Simulation summary

According to r2SCAN+U, calcite-type VBO3 in R-3c (gap: own, wavelength: 589, thickness: 500) has a theoretical optical absorption edge minus bandgap of 0.54 eV, a theoretical Kane energy EP of the lowest direct interband transition of 0.00 eV, a refractive index at 589 nm of 1.95 and an optical anisotropy Δn (589 nm) of 0.326.
According to an independent-particle absorption spectrum (r2SCAN, shifted to G0W0's gap), NaScGeS4 in C2/m (gap: G0W0, wavelength: 589, thickness: 500) has a theoretical optical absorption edge minus bandgap of 0.09 eV, a refractive index at 589 nm of 2.25 and an optical anisotropy Δn (589 nm) of 0.212.
At the an independent-particle absorption spectrum (r2SCAN+rVV10, shifted to G0W0's gap) level, wurtzite MgTe in P6_3mc (gap: G0W0, wavelength: 589, thickness: 500) shows a theoretical optical absorption edge minus bandgap of 0.02 eV, a refractive index at 589 nm of 2.26 and an optical anisotropy Δn (589 nm) of 0.017.
According to an independent-particle absorption spectrum (r2SCAN, shifted to HSE06's gap), K2SnO3 in Pnma (gap: HSE06, wavelength: 589, thickness: 500) has a theoretical optical absorption edge minus bandgap of 0.16 eV, a refractive index at 589 nm of 1.74 and an optical anisotropy Δn (589 nm) of 0.039.
At the an independent-particle absorption spectrum (r2SCAN, shifted to G0W0's gap) level, Zn2TeSe in P-4m2 (gap: G0W0, wavelength: 480, thickness: 500) shows a theoretical optical absorption edge minus bandgap of 0.06 eV, a refractive index at 480 nm of 2.88 and an optical anisotropy Δn (480 nm) of 0.057.
At the an independent-particle absorption spectrum (r2SCAN, shifted to HSE06's gap) level, B-type Y2O3 (gap: HSE06, wavelength: 420, thickness: 500) shows a theoretical optical absorption edge minus bandgap of 0.35 eV, a refractive index at 420 nm of 2.01 and an optical anisotropy Δn (420 nm) of 0.044. When Y2O3 (C2/m) is measured, the refractive index is 1.97 (B, at 589 nm).
At the an independent-particle absorption spectrum (r2SCAN+U, shifted to HSE06's gap) level, SrBiCdFeO6 in P2_1 (gap: HSE06, wavelength: 589, thickness: 500) shows a theoretical optical absorption edge minus bandgap of 0.57 eV, a refractive index at 589 nm of 2.58 and an optical anisotropy Δn (589 nm) of 0.106.
According to r2SCAN+U, orthorhombic LaVO3 (gap: own, wavelength: 589, thickness: 500) has a theoretical optical absorption edge minus bandgap of 0.08 eV, a theoretical Kane energy EP of the lowest direct interband transition of 0.02 eV, a refractive index at 589 nm of 2.07 and an optical anisotropy Δn (589 nm) of 0.651.